Calculated properties

monoclinic HfO2 [P21/c], C on O's site next to La on Hf's site, charge -2, spin 1/2, on the O site with 4 Hf at a mean 2.20 Å, about C1 symmetry, nucleus: O with 2 Hf at 1.97 to 2.05 Å and 1 La at 2.27 Å, 4.43 Å from the atom with the most spin
functional: HSE06 hybrid DFT
isotropic ¹⁷O HFCC: -10.3 MHz
A_dip(¹⁷O) (A∥ = A_iso + 2A_dip): -2.12 MHz
quadrupolar coupling constant χ of oxygen-17: 1.61 MHz
quadrupole asymmetry parameter: 0.30
atomic spin population (Voronoi partitioning): 0.013 electrons
N_s↑ − N_s↓ in the atom's PAW sphere: 0.001 electrons

monoclinic ZrO2 [P21/c], S on O's site, charge +1, spin 1/2, on the O site with 3 Zr at a mean 2.09 Å, about C1 symmetry, nucleus: O with 3 Zr at 2.08 to 2.16 Å, 2.6 Å from the atom with the most spin
functional: PBEsol on HSE06 geometries
remark: this charge is never the stable one
isotropic ¹⁷O HFCC: -4.60 MHz
A_dip(¹⁷O) (A∥ = A_iso + 2A_dip): -5.17 MHz
quadrupolar coupling constant χ of oxygen-17: -1.06 MHz
atomic spin population (Voronoi partitioning): 0.033 electrons

α-Al2O3 [R-3c], Y on Al's site next to a vacancy of O, charge +1, spin 1/2, about C1 symmetry, nucleus: O with 4 Al at 1.87 to 1.96 Å, 3.29 Å from the atom with the most spin
functional: HSE06 hybrid DFT
isotropic ¹⁷O HFCC: -31.4 MHz
A_dip(¹⁷O) (A∥ = A_iso + 2A_dip): -5.94 MHz
quadrupolar coupling constant χ of oxygen-17: 2.22 MHz
quadrupole asymmetry parameter: 0.47
atomic spin population (Voronoi partitioning): 0.051 electrons
N_s↑ − N_s↓ in the atom's PAW sphere: 0.004 electrons